Calculated properties

When the gas-phase protolysis ZrHF3 + H2 → ZrH2F2 + HF is calculated with ωB97X-D3(BJ), the Zr-H distance (new bond in the first product) is 1.85 Å, the Zr-H Mayer bond order (new bond in the first product) is 0.96, the Hirshfeld charge on the Zr in the first product is 0.87 e, the H-F distance (new bond in the second product) is 0.93 Å and the H-F Mayer bond order (new bond in the second product) is 0.97.